DFT results

At the r2SCAN level, the Mg-doped (11-21)[1-100] symmetric tilt grain boundary in hcp Ru (sitting substitutionally on Ru positions, solute excess counted as 2.39 solute atoms per nm²) shows a minimum Mg-Ru distance of 2.53 angstrom, a net atomic charge of the Mg solute from Bader analysis of 1.59 e and a normal expansion relative to the clean grain boundary of 0.01 angstrom.